Calculated properties

When As2 Ge1 Zn1 [Ama2, orthorhombic] is calculated with r2SCAN+D3(BJ) (remark: doubtful: it includes the strain energy of another functional's geometry), the ΔE vs. I4̄2d order is 40.45 meV/atom.